Within r2SCAN meta-GGA, Zr-site Hf (site 1 of 2) in Zr3Ta4C7 (space group C2/m) (1 in every 9 substituted) is found to have a length of lattice vector a of 5.582 Å, a b-axis lattice constant of 3.222 Å, a unit cell dimension c of 18.53 Å, an avg. dopant–NN distance (6 neighbors) of 2.310 Å and a relative change in mean atomic volume of -0.202 %.

Au substituting for Zn in MgZn3S4 (space group P-43m) (1 in 12) was studied in r2SCAN meta-GGA, where its length of lattice vector a equals 5.473 Å, its avg. dopant–NN distance (4 neighbors) equals 2.472 Å and its relative change in mean atomic volume equals 0.828 %.

Within r2SCAN meta-GGA, Ta substituting for Ge in Ti5Ge3 (space group P63/mcm) (1 in 12) is found to have a length of lattice vector a of 7.575 Å, a unit cell dimension c of 5.217 Å, an avg. dopant–NN distance (11 neighbors) of 2.759 Å and a relative change in mean atomic volume of 1.232 %.

As substituting for Se (next to 2 Al) in LaAlSe3 (space group C2/m) (1 in 18) was studied in r2SCAN meta-GGA, where its length of lattice vector a equals 12.82 Å, its b-axis lattice constant equals 9.222 Å, its unit cell dimension c equals 4.514 Å, its avg. dopant–NN distance (2 neighbors) equals 2.437 Å and its relative change in mean atomic volume equals 0.157 %.

Within r2SCAN meta-GGA, Al-site Cd in AgAlTe2 (space group I-42d) (1 in every 8 substituted) is found to have a length of lattice vector a of 6.347 Å, a unit cell dimension c of 12.33 Å, an avg. dopant–NN distance (4 neighbors) of 2.806 Å and a relative change in mean atomic volume of 0.974 %.

Within r2SCAN meta-GGA, Hg-site Al in Cs2CrHg2Br4 (space group I4/mmm) (1 in every 8 substituted) is found to have a length of lattice vector a of 8.268 Å, a unit cell dimension c of 9.121 Å, an avg. dopant–NN distance (2 neighbors) of 2.688 Å and a relative change in mean atomic volume of -0.869 %.

Within r2SCAN meta-GGA, KZnSb (space group P-6m2) is found to have a length of lattice vector a of 4.510 Å and a unit cell dimension c of 5.368 Å.

Within r2SCAN meta-GGA, BeSnSb2 (space group I-42d) is found to have a length of lattice vector a of 6.084 Å, a unit cell dimension c of 12.22 Å, a density of 5.453 g/cm³, an average nearest-neighbour interatomic distance of 2.561 Å and an average nearest-neighbor distance around Sn (CN = 4) of 2.830 Å.